Calculated properties

formula & symmetry & case & functional & result \\
\hline
rhombohedral lanthanum oxyfluoride & R$\bar{3}$m & at 600 K & r²SCAN & phonon frequency at 50% of cumulative κ$_{lat}$ (grain size 100 nm) 88 cm⁻¹; phonon frequency at 90% of cumulative κ$_{lat}$ (grain size 100 nm) 224 cm⁻¹ \\
2H-molybdenum diselenide & - & electrons in the conduction band & HSE06 with spin–orbit coupling & S (900 K, doping 1e+18 cm⁻³) -772 μV/K; S (900 K, doping 1e+19 cm⁻³) -575 μV/K; S (900 K, doping 1e+20 cm⁻³) -377 μV/K; S (900 K, doping 1e+21 cm⁻³) -186 μV/K \\
Tl2Pt2O7 & Fd-3m & at 300 K & r²SCAN & frequency at which the normalised accumulated lattice thermal conductivity reaches 50% 49 cm⁻¹; frequency at which the normalised accumulated lattice thermal conductivity reaches 90% 173 cm⁻¹ \\
Cu2MnSiTe4 & I-42m & at 300 K & r²SCAN+rVV10 & lattice thermal conductivity κ$_L$ in the a direction 6.7 W/m-K; κ$_{ph}$ ∥ b 6.7 W/m-K; c-axis lattice thermal conductivity 5.6 W/m-K \\
monoclinic AsSbTe$_3$ & C2/m & - & r²SCAN and r²SCAN+rVV10 & static dielectric constant ε$_0$ 99.6 \\
monoclinic lithium zinc tin sulfide Li$_2$ZnSnS$_4$ & Pc & - & r²SCAN & electron–LO-phonon coupling constant α$_e$ 0.951; polaronic binding energy of a conduction electron 42 meV; polaron effective mass m*$_p$ (electron) 0.52 m_0; hole polaron coupling constant (Froehlich alpha) 1.57; E$_{bind}$ of the hole polaron 70 meV; average ħω_LO 44 meV \\
4H-tin diselenide & P6$_3$mc & - & r²SCAN+rVV10 & vibrational Helmholtz energy A$_{vib}$ at 50 K 25 meV per atom; vibrational Helmholtz energy A$_{vib}$ at 100 K 20 meV per atom; vibrational Helmholtz energy A$_{vib}$ at 200 K -4 meV per atom; vibrational Helmholtz energy A$_{vib}$ at 298 K -38 meV per atom; vibrational Helmholtz energy A$_{vib}$ at 600 K -187 meV per atom; vibrational Helmholtz energy A$_{vib}$ at 1000 K -445 meV per atom \\
triclinic Fe$_4$Ni$_3$O$_{24}$P$_6$ & P$\bar{1}$ & - & r²SCAN+U & shortest P–O bond length 1.49 Å; shortest Fe–O bond length 1.87 Å; shortest Ni–O bond length 1.99 Å \\